{"compound": "amorphous oxide with a metal composition of In:Ga:Zn = 1:1:2", "system": "O atom (bonded to 1 In, 1 Ga and 2 Zn; 3.75 Å from the defect) at an O vacancy (charge +2; the missing O was bonded to 2 In and 1 Ga; nearest metals In at 2.2 Å, Ga at 2.5 Å, In at 2.5 Å, Zn at 3.4 Å and In at 3.9 Å)", "method": "DFT-r2SCAN", "remark": "not checked against measurements; a learned potential made the glass; includes a lasting rearrangement of the glass; without the cell's charged background, about 0.2 eV higher per unit of positive charge; with the core hole its sign may differ", "O 1s binding energy shift in the initial-state approximation, relative to the O mean in the pristine film [eV]": -0.35, "defect-induced initial-state shift in the O 1s binding energy of the same atom [eV]": -0.28}
{"compound": "amorphous InGaZnO4 of low density (5.24 g/cm³)", "system": "In atom (bonded to 5 O at 2.09 to 2.15 Å), defect-free, quenched sample 7", "method": "r2SCAN with semicore states", "remark": "such values missed their lab check, which had only other elements; a learned potential made the glass", "¹¹⁵In nuclear quadrupole coupling constant (C_Q) [MHz]": -179}
{"compound": "Σ17 (223)[1-10] symmetric tilt grain boundary in diamond-structure germanium", "method": "DFT-r2SCAN", "remark": "a lower structure may exist; may depend on the cell's size", "largest cavity radius, center to nearest nucleus [Å]": 2.98}
{"compound": "orthorhombic SrZnSb2", "space_group": "Pnma, No. 62", "system": "r2SCAN structure, axes b < c < a", "method": "DFT-PBEsol", "remark": "without dispersion, so weakly bound layers or chains may lie too far apart; its Fermi surface is small, so slight doping could change this greatly", "G/A (ballistic) across (001) [×10¹⁵ S/m²]": 0.0332, "G/A (ballistic) across (100) [×10¹⁵ S/m²]": 0.0211, "G/A (ballistic) across (010) [×10¹⁵ S/m²]": 0.0544, "G/A (ballistic) across (110) [×10¹⁵ S/m²]": 0.0537, "G/A (ballistic) across (101) [×10¹⁵ S/m²]": 0.0330, "G/A (ballistic) across (011) [×10¹⁵ S/m²]": 0.0438}
{"compound": "initially bare Si0.5Ge0.5(100), with buckled dimers (p(2×2)), after adsorbing 1.6 HCl per nm²", "system": "removal of one surface atom as SiCl(g), 1.23 nm² cell", "method": "rev-vdW-DF2//r2SCAN+rVV10", "remark": "not checked against measurements; an upper bound; one random arrangement of the alloy", "lowest-energy removal cost among the sites examined, any ligands taken off the surface [eV]": 4.62}
{"compound": "the reaction CH2CHCHCHCHCHCC* → CHCHCHCHCHCHCC* + H* on Cu(111)", "method": "optB88-vdW//rev-vdW-DF2", "remark": "the same calculation in rev-vdW-DF2 missed its lab check", "reaction barrier measured from the adsorbed reactant [eV]": 1.57}
{"compound": "amorphous AlOF", "system": "reaction Al* + F* + HI(g) → AlI* + HF(g) at a top Al atom (originally bonded to 4 F and 2 O), in a rebuilt form of the surface, 1.39 nm² cell", "method": "r2SCAN+rVV10", "remark": "not checked against measurements; one site of one small amorphous model", "ligand uptake energy (negative = exothermic) [eV]": 0.32}
{"compound": "freestanding (10-10)-oriented film of wurtzite ZnO (P63mc, 6 cation layers thick)", "system": "in-plane lattice relaxed, with areas as cut, bare", "method": "one-shot HSE06 on r2SCAN+rVV10 orbitals and geometries", "remark": "not checked against measurements", "surface energy (mean of both faces) [J/m²]": 0.99, "total energy minus that of bulk wurtzite (B4, P63mc) [meV per cation]": 172.3}
{"compound": "bcc Mo(110)/N/bcc Mo(110) junction with 3.6 N atoms per nm²", "system": "listed from the bottom up, close-packed rows parallel", "method": "RPBE", "remark": "the same calculation in r2SCAN missed its lab check; an idealized interface", "interface-stack work of separation, weakest plane [J/m²]": 4.12}
{"compound": "vapor-phase conversion of Ni(CO)3 into NiH2(CO)3 via H2 oxidative addition", "method": "transition-state theory with Eckart tunneling on PW6B95-D3(BJ)//ωB97X-D3(BJ)", "remark": "the same calculation in ωB97M-V missed its lab check on rates; may be far slower at low pressure", "log10 rate constant (cm3 molecule-1 s-1, 100 °C, high-P limit)": -34.6, "log10 rate constant (cm3 molecule-1 s-1, 200 °C, high-P limit)": -29.7, "log10 rate constant (cm3 molecule-1 s-1, 300 °C, high-P limit)": -26.5, "log10 rate constant (cm3 molecule-1 s-1, 400 °C, high-P limit)": -24.3}
{"compound": "neutral Li atom interacting with a neutral Mo atom in vacuum", "system": "lowest electronic state found, relative to the separate atoms", "method": "scalar-relativistic CCSD(T)", "remark": "not checked against measurements", "pair interaction energy at an interatomic distance of 0.35 Å [eV]": 791.3, "pair interaction energy at an interatomic distance of 0.4 Å [eV]": 563.8, "pair interaction energy at an interatomic distance of 0.45 Å [eV]": 408.4, "pair interaction energy at an interatomic distance of 0.5 Å [eV]": 301.0, "pair interaction energy at an interatomic distance of 0.6 Å [eV]": 172.9, "pair interaction energy at an interatomic distance of 0.7 Å [eV]": 105.5}
{"compound": "amorphous gallium zinc oxide with an atomic Ga:Zn ratio of 1:1", "system": "O atom (bonded to 1 Ga and 2 Zn; 2.80 Å from the defect) at an O vacancy holding one H (charge +1; as H on metal; the missing O was bonded to 2 Ga and 2 Zn; nearest metals Zn at 1.6 Å, Zn at 1.9 Å, Ga at 3.1 Å, Zn at 3.1 Å and Ga at 3.2 Å)", "method": "HSE06 on r2SCAN geometries", "remark": "such values missed their lab check; a learned potential made the glass; includes a lasting rearrangement of the glass", "C_Q(¹⁷O) [MHz]": 5.87}
{"compound": "amorphous SiO2 with 4.1 OH per nm²", "system": "band of the antisymmetric C-H stretch of CH3 bonded to N (mixed with the antisymmetric C-H stretch of CH3 bonded to Si; the higher in wavenumber of 2 such; 2 modes per cell) at the reacting site after the step O-H* + SiMe3(NMe2) → O-SiMe2(NMe2)* + CH4, 1.5 nm² cell", "method": "rev-vdW-DF2", "remark": "not checked against measurements; one small patch, and a learned potential made the glass; the product may have lower forms", "surface-normal component of the infrared intensity per cell [km/mol]": 6.3}
{"compound": "clean Si-Co-Si trilayer-terminated CoSi2(111)", "system": "surface Si atom (bonded to 3 Co and 2 Si, and to N of the adsorbate; level with the adsorbate-free surface's top heavy atom) beside reacted SiH(NMe2)3 (split into C6H18N3Si (on Co and Si) and H (on Co)), coverage 0.91 per nm²", "method": "r2SCAN ΔSCF on r2SCAN+rVV10 geometries", "remark": "its lab check passed, but had no case like this; other products may be lower", "BE(Si 2p3/2) relative to the Fermi edge with single-line experimental calibration [eV]": 99.54, "ΔBE(Si 2p3/2) vs. the substrate peak [eV]": 0.15, "initial-state component of the Si 2p3/2 binding energy shift with respect to the substrate line [eV]": 0.18, "final-state relaxation term in BE(Si 2p3/2) − BE(substrate Si 2p3/2) [eV]": -0.03}
{"compound": "the gas-phase reaction GaH2(OiPr) → GaH + iPrOH", "method": "r2SCAN-D4//PBE0-D3(BJ)", "remark": "not checked against measurements", "ΔH(298 K) of reaction [kJ mol⁻¹]": 147.9}
{"compound": "(001)-oriented polar orthorhombic HfO2 (space group Pca2_1) between short-circuited (111)-oriented aluminum electrodes", "system": "8 cation planes thick, fcc Al strained to fit the film, abrupt single-domain model, polarization counted from cubic fluorite", "method": "HSE06 band edges on the r2SCAN+rVV10 line-up", "remark": "this method missed its lab check; the electrode is strained by up to 7.3%", "Schottky barrier for electrons Φ_Bn (P away from the contact) [eV]": 2.21, "n-type Schottky barrier with polarisation pointing towards the interface [eV]": 2.26, "hole Schottky barrier height with polarization pointing away from the interface [eV]": 3.92, "Schottky barrier for holes Φ_Bp (P toward the contact) [eV]": 3.87}